Calculated properties

r2SCAN+U predicts that Ni3Mn4ThO12 (space group Im-3) has an average volume per atom of 10 Å³ per atom. r2SCAN+rVV10 gives CuK2Cl3F (space group Amm2) a mass per unit volume of 2.59 g/cm3, a signed distance to the hull of all other phases (positive above) of 52 meV per atom and an atomization energy per atom of 3.41 eV/atom. HSE06 hybrid DFT gives Ni2In-type CaH2 (space group P63/mmc) a calculated electronic band gap of 1.5 eV. r2SCAN+rVV10 gives K7Si3C32F21 (space group P1) a calculated electronic band gap of 0.2 eV. r2SCAN meta-GGA predicts that InCu2TlTe4 (space group I-4) has a magnetization M of 0.0 μB/atom. r2SCAN meta-GGA predicts that Ni5Sr (space group P6/mmm) has a mass per unit volume of 7.46 g/cm3, a signed distance to the hull of all other phases (positive above) of 41 meV per atom, an atomization energy per atom of 4.16 eV/atom and an electronic DOS g(EF) of 0.90 per eV per atom. r2SCAN meta-GGA predicts that ordered Cs0.5K0.5TlF3 (space group Fm-3m) has a magnetization M of 0.0 μB/atom. r2SCAN+U gives VCu4SCl6 (space group F-43m) a maximum local moment m_max of 2.44 μ_B, a μ_0M_s of 0.04 T, an absolute value of the spin polarization at EF of 96 % and an E(lowest non-FM order) − E(FM) of 99 meV per magnetic atom. r2SCAN meta-GGA gives SnMn2Sc (space group Fm-3m) an E_f of -0.2 eV/atom. r2SCAN meta-GGA gives Co3Yb (space group R-3m) a mass per unit volume of 10.15 g/cm3, a signed distance to the hull of all other phases (positive above) of -1 meV per atom, an atomization energy per atom of 4.10 eV/atom and an electronic DOS g(EF) of 1.02 per eV per atom. r2SCANh gives Lu2ZnHfO6 (space group Cmc21) an average volume per atom of 12 Å³ per atom. r2SCAN meta-GGA predicts that Eu2HF3 (space group P2_1/m) has a mass per unit volume of 6.81 g/cm3, a signed distance to the hull of all other phases (positive above) of 15 meV per atom and an atomization energy per atom of 4.78 eV/atom. r2SCAN+U gives VO2Cl (vanadium dioxychloride) (space group Ima2) a shear modulus μ of 25 GPa and a Young's modulus of elasticity of 66 GPa. r2SCAN+rVV10 predicts that SrIn2O4 (strontium indium oxide) (space group Fd-3m) has a compression modulus of 132 GPa. r2SCAN meta-GGA gives MnRuOs3 (space group P2/m) a mass per unit volume of 17.46 g/cm3, a signed distance to the hull of all other phases (positive above) of 30 meV per atom, an atomization energy per atom of 6.80 eV/atom and an electronic DOS g(EF) of 0.69 per eV per atom. r2SCAN meta-GGA predicts that BiInNi4Lu2 (space group P4/mmm) has an E_f of -0.3 eV/atom.